{"formula": "CdPb2SSe2", "sg": "#107", "case": "(001) biaxial strain, ε = -0.8%", "xc": "r2SCAN", "unit cell dimension a [Å]": 4.213, "lattice parameter c [Å]": 17.75, "ρ [g/cm³]": 7.556, "nearest-neighbor distance averaged over all atoms [Å]": 2.809, "shortest center-to-vertex distance in the Pb coordination polyhedron [Å]": 2.895, "first-shell Pb bond distance (max.) [Å]": 3.266}
{"formula": "HS2V", "sg": "#160", "case": "+3% [1-100] uniaxial strain", "xc": "HSE06+D3", "unit cell dimension a [Å]": 3.153, "lattice parameter c [Å]": 18.87, "ρ [g/cm³]": 3.630, "nearest-neighbor distance averaged over all atoms [Å]": 2.071, "shortest center-to-vertex distance in the V coordination polyhedron [Å]": 1.785, "first-shell V bond distance (max.) [Å]": 1.839}
{"formula": "Ti2FeIr2PdAl2", "sg": "P-4m2", "xc": "PBEsol", "unit cell dimension a [Å]": 4.154, "lattice parameter c [Å]": 6.355, "ρ [g/cm³]": 10.54, "nearest-neighbor distance averaged over all atoms [Å]": 2.588}
{"formula": "InO4W", "sg": "#65", "case": "+2% [010] uniaxial strain", "xc": "r2SCAN", "unit cell dimension a [Å]": 6.788, "unit cell dimension b [Å]": 7.147, "lattice parameter c [Å]": 3.033, "ρ [g/cm³]": 8.184, "nearest-neighbor distance averaged over all atoms [Å]": 1.986, "shortest center-to-vertex distance in the W coordination polyhedron [Å]": 1.901}
{"formula": "MoNi9As2", "sg": "P4/mmm", "xc": "r2SCAN", "unit cell dimension a [Å]": 3.556, "lattice parameter c [Å]": 10.82, "ρ [g/cm³]": 9.391, "nearest-neighbor distance averaged over all atoms [Å]": 2.507, "shortest center-to-vertex distance in the Ni coordination polyhedron [Å]": 2.490, "first-shell Ni bond distance (max.) [Å]": 2.587}
{"formula": "stannite Cu2HgSe4Sn", "case": "(001) biaxial strain, ε = +2.4%", "xc": "r2SCAN", "unit cell dimension a [Å]": 6.009, "lattice parameter c [Å]": 11.11, "ρ [g/cm³]": 6.313, "nearest-neighbor distance averaged over all atoms [Å]": 2.490, "shortest center-to-vertex distance in the Hg coordination polyhedron [Å]": 2.709, "first-shell Hg bond distance (max.) [Å]": 2.709, "experiment": "unstrained Cu2HgSe4Sn (tetragonal, I-42m): a = 5.825 Å, density = 6.514 g/cm³ (calculated from X-ray lattice parameters)"}
{"formula": "alpha-Sn", "sg": "Fd-3m", "xc": "r2SCAN", "unit cell dimension a [Å]": 6.565, "ρ [g/cm³]": 5.573, "nearest-neighbor distance averaged over all atoms [Å]": 2.843, "experiment": "a = 6.489 Å (α, diamond, below 13 C), density = 5.77 g/cm³ (α (gray), 293 K)"}
{"formula": "Cu4PtRh3", "sg": "#10", "xc": "r2SCAN", "unit cell dimension a [Å]": 5.339, "unit cell dimension b [Å]": 2.681, "lattice parameter c [Å]": 7.259, "ρ [g/cm³]": 12.11, "nearest-neighbor distance averaged over all atoms [Å]": 2.583, "β (conventional cell) [degrees]": 90.23}
{"formula": "K2LaNb5O15", "sg": "#127", "case": "(001) biaxial strain, ε = -1.2%", "xc": "r2SCAN", "unit cell dimension a [Å]": 12.47, "lattice parameter c [Å]": 3.939, "ρ [g/cm³]": 4.995, "nearest-neighbor distance averaged over all atoms [Å]": 2.047, "shortest center-to-vertex distance in the O coordination polyhedron [Å]": 1.888, "first-shell O bond distance (max.) [Å]": 2.032}
{"formula": "Fe13Ga3", "sg": "#38", "case": "pressure: 5 GPa", "xc": "r2SCAN", "unit cell dimension a [Å]": 8.102, "unit cell dimension b [Å]": 5.651, "lattice parameter c [Å]": 8.204, "ρ [g/cm³]": 8.268, "nearest-neighbor distance averaged over all atoms [Å]": 2.450, "shortest center-to-vertex distance in the Fe coordination polyhedron [Å]": 2.438}
{"formula": "Cl2Cr2OTe", "sg": "#59", "case": "pressure: 1 GPa", "xc": "r2SCAN+rVV10", "unit cell dimension a [Å]": 3.179, "unit cell dimension b [Å]": 5.331, "lattice parameter c [Å]": 13.98, "ρ [g/cm³]": 4.465, "nearest-neighbor distance averaged over all atoms [Å]": 2.264}
{"formula": "calcium carbide (CaC2)", "sg": "#139", "case": "(001) biaxial strain, ε = +4.5%", "xc": "PBEsol", "unit cell dimension a [Å]": 3.997, "lattice parameter c [Å]": 6.307, "ρ [g/cm³]": 2.113, "nearest-neighbor distance averaged over all atoms [Å]": 1.682, "shortest center-to-vertex distance in the C coordination polyhedron [Å]": 1.262, "first-shell C bond distance (max.) [Å]": 1.262, "experiment": "unstrained CaC2 (C11, CaC2 type, I4/mmm): a = 3.87, c = 6.37 Å (form stable below 480 C); unstrained CaC2 (tetragonal, I4/mmm): density = 2.22 g/cm³ (298 K)"}
{"formula": "bismuth selenoiodide (BiSeI)", "sg": "#11", "case": "(100) biaxial strain, ε = -1%", "xc": "r2SCAN+D3(BJ)", "unit cell dimension a [Å]": 6.900, "unit cell dimension b [Å]": 4.183, "lattice parameter c [Å]": 7.452, "ρ [g/cm³]": 6.413, "nearest-neighbor distance averaged over all atoms [Å]": 2.957, "shortest center-to-vertex distance in the I coordination polyhedron [Å]": 3.245, "experiment": "unstrained BiSeI (Pnma): density = 7.16 g/cm³ (298 K, X-ray)"}
{"formula": "MoSn3S6Se2", "sg": "C2/m", "xc": "r2SCAN", "unit cell dimension a [Å]": 12.77, "unit cell dimension b [Å]": 7.537, "lattice parameter c [Å]": 7.313, "ρ [g/cm³]": 4.612, "nearest-neighbor distance averaged over all atoms [Å]": 2.521, "β (conventional cell) [degrees]": 124.8}
{"formula": "AlLaNi", "sg": "#189", "case": "(0001) biaxial strain, ε = +0.8%", "xc": "r2SCAN", "unit cell dimension a [Å]": 7.175, "lattice parameter c [Å]": 4.075, "ρ [g/cm³]": 6.158, "nearest-neighbor distance averaged over all atoms [Å]": 2.773, "shortest center-to-vertex distance in the La coordination polyhedron [Å]": 2.957, "first-shell La bond distance (max.) [Å]": 3.712}
{"formula": "Al2Pd", "sg": "#225", "case": "pressure: 4 GPa", "xc": "r2SCAN", "unit cell dimension a [Å]": 5.842, "ρ [g/cm³]": 5.344, "nearest-neighbor distance averaged over all atoms [Å]": 2.529, "shortest center-to-vertex distance in the Al coordination polyhedron [Å]": 2.529, "first-shell Al bond distance (max.) [Å]": 2.529, "(V − V0)/V0 [%]": -3.059}